DFT results

formula	space group	system	theory	remark	result
Al6Ga4TiHf	I-42m, tetragonal	-	r²SCAN	-	electronic density of states near the Fermi level (within about 0.4 eV) 0.382 states/eV per atom
ε-TiO	-	Cr_Ti defect (3-fold site), 1 out of 18	GGA-PBEsol	-	electronic density of states near the Fermi level (within about 0.4 eV) 0.297 states/eV per atom; spin polarization P close to the Fermi level 25.20 %; total spin magnetic moment of the cell 2.285 Bohr magnetons
CuNiLi2O4	P2/m, monoclinic	Ag_Ni defect, 1 out of 4	GGA-PBEsol	-	electronic density of states near the Fermi level (within about 0.4 eV) 0.243 states/eV per atom
GaTiF6	R-3, rhombohedral	Sn_Ti defect, 1 out of 4	r2SCAN+rVV10	-	electronic density of states near the Fermi level (within about 0.4 eV) 0.136 states/eV per atom; spin polarization P close to the Fermi level 99.92 %; total spin magnetic moment of the cell 2 Bohr magnetons; largest atomic spin magnetic moment 0.528 Bohr magnetons
Ir12Fe2CrTa	Pmm2, orthorhombic	-	GGA-PBEsol	not the ground state	electronic density of states near the Fermi level (within about 0.4 eV) 0.902 states/eV per atom; spin polarization P close to the Fermi level 11.20 %; largest atomic spin magnetic moment 2.752 Bohr magnetons; mixing energy relative to CrFeIr6 and TaFeIr6 in the Pmma structure 8.573 meV atom⁻¹
anti-CdI2-type Ta2C	-	Ir_Ta defect, 8.33% Ir doping	N12	-	electronic density of states near the Fermi level (within about 0.4 eV) 0.339 states/eV per atom
Ga2Fe6N	P4/mmm, tetragonal	O_N defect, 1 out of 4	GGA-PBEsol	-	electronic density of states near the Fermi level (within about 0.4 eV) 0.929 states/eV per atom; spin polarization P close to the Fermi level -26.59 %; total spin magnetic moment of the cell 39.8 Bohr magnetons; largest atomic spin magnetic moment 2.230 Bohr magnetons
SrPd2Al	P63/mmc	-	LAK	-	electronic density of states near the Fermi level (within about 0.4 eV) 0.420 states/eV per atom
Ti2InGa	P4/mmm	neutral In vacancy, 32-atom cell	r2SCAN+D3(BJ)-ATM	-	electronic density of states near the Fermi level (within about 0.4 eV) 0.753 states/eV per atom
Al3Rh2	P-3m1, trigonal	-	r2SCAN+SOC	-	electronic density of states near the Fermi level (within about 0.4 eV) 0.477 states/eV per atom
AgPd3	Cmmm, orthorhombic	-	HSE	-	electronic density of states near the Fermi level (within about 0.4 eV) 0.709 states/eV per atom
Mo3WN2	P-4m2, tetragonal	neutral Vac_Mo defect (site 3 of 3), cell size N_atoms = 24	GGA-PBEsol	-	electronic density of states near the Fermi level (within about 0.4 eV) 0.558 states/eV per atom
ZrHfS3Te	P-3m1, trigonal	neutral Vac_S defect (site 2 of 3), cell size N_atoms = 36	rVV10	-	electronic density of states near the Fermi level (within about 0.4 eV) 0.411 states/eV per atom
CaEuFe4Si4	Cmmm	-	HSE	-	electronic density of states near the Fermi level (within about 0.4 eV) 0.353 states/eV per atom; spin polarization P close to the Fermi level 10.79 %; largest atomic spin magnetic moment 6.864 Bohr magnetons
Ti3MnC2As2	P3m1, trigonal	-	HSE	-	electronic density of states near the Fermi level (within about 0.4 eV) 0.313 states/eV per atom; spin polarization P close to the Fermi level -25.91 %; largest atomic spin magnetic moment 3.029 Bohr magnetons
L12 Cu3Pd	Pm-3m, cubic	Mo_Pd defect, 25% Mo doping	GGA-PBEsol	-	electronic density of states near the Fermi level (within about 0.4 eV) 0.637 states/eV per atom
Si2C	P2/m, monoclinic	neutral C_i defect, cell size N_atoms = 24	HSE	-	electronic density of states near the Fermi level (within about 0.4 eV) 0.112 states/eV per atom
Al3Zn4AuLa2	P-4m2, tetragonal	neutral Vac_Al defect (5-fold site), cell size N_atoms = 30	HSE	-	electronic density of states near the Fermi level (within about 0.4 eV) 0.426 states/eV per atom
6R-TaS2	R3m	-	OFR2	-	electronic density of states near the Fermi level (within about 0.4 eV) 0.522 states/eV per atom
NbVS5	P21/m	-	HSE06+D3(BJ)	-	electronic density of states near the Fermi level (within about 0.4 eV) 0.167 states/eV per atom
CaBa3	C2/m, monoclinic	Hf_Ca defect, 1 out of 8	r²SCAN	-	electronic density of states near the Fermi level (within about 0.4 eV) 1.645 states/eV per atom
Hf3Te	P1, triclinic	-	GAM	-	electronic density of states near the Fermi level (within about 0.4 eV) 0.650 states/eV per atom
B2 Ba1 O6 V1	R-3	zinc substitutional on boron, 1/8 substitution	GGA-PBEsol	-	electronic density of states near the Fermi level (within about 0.4 eV) 0.248 states/eV per atom; spin polarization P close to the Fermi level 93.60 %; total spin magnetic moment of the cell 3 Bohr magnetons; largest atomic spin magnetic moment 0.952 Bohr magnetons
Sc6GeSe2S3	C2/m, monoclinic	neutral Vac_Se defect, cell size N_atoms = 36	HSE	-	electronic density of states near the Fermi level (within about 0.4 eV) 0.361 states/eV per atom